## MgO (Fm-3m), N on O's site, charge +1, spin 1, about D3d symmetry, nucleus: Mg with 5 O at 2.01 to 2.10 Å and 1 N at 2.22 Å, 2.22 Å from the atom with the most spin, mean of 6 alike
r²SCAN on HSE06 geometries results
quadrupole coupling eQVzz/h of ²⁵Mg: 1.24 MHz
net spin on the atom (in its Voronoi cell): 0.008 electrons